crystal  case  functional  remark  result
adsorbed SiH$_{3}$SiH$_{2}$ on Ru(10-15) with preadsorbed Si at 5.9 atoms/nm²  1.35 nm² cell  rev-vdW-DF2  an adsorbate has partly split  net Bader charge on the adsorbate 0.53 e; work function change on adsorption -0.18 eV; highest harmonic wavenumber of the adsorbate 2129 cm-1
CH$_{3}$C(CH$_{3}$)NCCH$_{3}$ adsorbate on Ni$_{2}$Al$_{3}$(10-11), Al-terminated  -  rev-vdW-DF2  -  net Bader charge on the adsorbate -1.62 e; work function change on adsorption (one adsorbate per 1.21 nm²) -0.25 eV; highest harmonic wavenumber of the adsorbate 3026 cm-1
SiH$_{2}$Cl$_{2}$ adsorbed on the clean RuO$_{2}$(110) surface  coverage 0.85 per nm², intact  r2SCAN+rVV10  the slab's magnetism is unchecked; the slab's magnetism is probably much exaggerated; at best metastable, as a reacted form is lower in r2SCAN+rVV10  net Bader charge on the adsorbate 0.17 e; work function change on adsorption -0.89 eV; magnitude of the adsorbate's Hirshfeld spin moment 0.00 μB
SiH$_{2}$I on Ru/Si-terminated CsCl-type RuSi(110) precovered with 5.1 I atoms per square nanometre  0.97 nm² cell  rev-vdW-DF2  -  net Bader charge on the adsorbate 0.17 e; work function change on adsorption 0.03 eV; highest harmonic wavenumber of the adsorbate 2105 cm-1
CpH adsorbed on Si-terminated NiSi2(111) precovered with 15.6 Si per nm²  1.15 nm² cell  rev-vdW-DF2  the surface itself rearranges; the layer rearranges into a lower form than its reference  net Bader charge on the adsorbate -1.08 e; work function change on adsorption -0.54 eV; highest harmonic wavenumber of the adsorbate 3112 cm-1
Rh(CH2CHCH2)(CO)2 adsorbed on Al/Rh-terminated RhAl(110) precovered with 2.0 CH3CH(CH2)CH3 per nm²  1.01 nm² cell  rev-vdW-DF2  the layer rearranges into a higher form than its reference, and a lower one may exist  net Bader charge on the adsorbate -1.30 e; work function change on adsorption 0.08 eV; highest harmonic wavenumber of the adsorbate 3128 cm-1
dicobalt hexacarbonyl tert-butylacetylene adsorbed on bare TiN(111), ending in Ti  coverage 0.68 per nm², intact  r2SCAN+rVV10  partly dissociated, with a bond stretched by over 18%; may include a change of the slab's magnetic state; the slab's magnetism is unchecked; the slab's magnetism is probably much exaggerated; at best metastable, as a reacted form is lower in r2SCAN+rVV10  net Bader charge on the adsorbate -6.88 e; work function change on adsorption 0.21 eV; magnitude of the adsorbate's Hirshfeld spin moment 0.03 μB
SiHCH3 adsorbed on Si/Ti-terminated Ti5Si3(0001)  -  rev-vdW-DF2  the program warned about an electronic state  net Bader charge on the adsorbate -0.81 e; work function change on adsorption (one adsorbate per 1.44 nm²) -0.07 eV; highest harmonic wavenumber of the adsorbate 3035 cm-1
Hf(NEtMe)4 adsorbed on hydroxylated monoclinic HfO2(-111), with 2.3 terminal OH, 2.3 bridging OH and 2.3 H2O per nm²  coverage 0.76 per nm², intact  r2SCAN+rVV10  at best metastable, as a reacted form is lower in r2SCAN+rVV10; a bond of the surface opens  net Bader charge on the adsorbate 0.05 e; vacuum level shift on adsorption -0.27 eV
RuO$_{4}$ on free-standing single-layer h-BN  coverage 0.74 per nm², intact  r2SCAN+rVV10  -  net Bader charge on the adsorbate -0.07 e; vacuum level shift on adsorption 0.09 eV
CH3O adsorbed on Mo(110) precovered with 2.9 (CH3)3CN per nm²  1.75 nm² cell  rev-vdW-DF2  -  net Bader charge on the adsorbate -0.64 e; work function change on adsorption -0.17 eV; highest harmonic wavenumber of the adsorbate 3023 cm-1
CH$_{2}$ on PF$_{3}$-precovered Rh(111) (3.0 PF$_{3}$/nm²)  1.01 nm² cell  rev-vdW-DF2  -  net Bader charge on the adsorbate -0.23 e; work function change on adsorption -0.18 eV; highest harmonic wavenumber of the adsorbate 2958 cm-1